formula  space group  functional  result
AlAgLa  #12  r²SCAN  3p orbital population per Al atom (occupied states) 2.3; DOS-weighted average of E − EF over occupied Al 3p states -1.89 eV
PuU₃K₄S₈  #166  r2SCAN+rVV10  5f orbital population per Pu atom (occupied states) 5.4; DOS-weighted average of E − EF over occupied Pu 5f states -1.05 eV; 3p orbital population per S atom (occupied states) 4.7; DOS-weighted average of E − EF over occupied S 3p states -3.85 eV
La8PdPt5  I-4  r²SCAN  5d orbital population per La atom (occupied states) 2.1; DOS-weighted average of E − EF over occupied La 5d states -2.47 eV; 4f orbital population per La atom (occupied states) 0.2; DOS-weighted average of E − EF over occupied La 4f states -2.42 eV; 4d orbital population per Pd atom (occupied states) 9.2; DOS-weighted average of E − EF over occupied Pd 4d states -3.48 eV
VTi₂Hf  #123  r²SCAN  5d orbital population per Hf atom (occupied states) 3.3; DOS-weighted average of E − EF over occupied Hf 5d states -1.42 eV; 3d orbital population per Ti atom (occupied states) 2.9; DOS-weighted average of E − EF over occupied Ti 3d states -1.35 eV; 3d orbital population per V atom (occupied states) 3.9; DOS-weighted average of E − EF over occupied V 3d states -1.71 eV